compound	space group	system	theory	V/N [Å3/atom]
Ge2 P2 Sr1	No. 166	-	r2SCAN+rVV10	21.8
Ni1 Pt1	No. 59	[001] axis strained uniaxially by +1%	CHGNet 0.3.0 (machine-learned potential)	13.4